## interstitial N at the Σ5 (310)[001] symmetric tilt grain boundary in bcc Mo, one N atom per 0.31 nm² of boundary, pulled along its normal at 0 K with the lateral lattice held, 52-site bicrystal 5.2 Å across at its narrowest with boundaries 13 Å apart
r2SCAN results
remark: not checked against measurements; usually a few % past an instability
ideal tensile strength (the highest normal stress): 26.0 GPa